DFT results

Compound	System	Theory	Mean Bader charge of Gd [e]
monoclinic (P21/c) ZrO2 with Gd on 12.5% of the cation sites and F on 6.25% of the anion sites	stress-free, one quasi-random Zr28Gd4O60F4 cell	r²SCAN+rVV10	2.21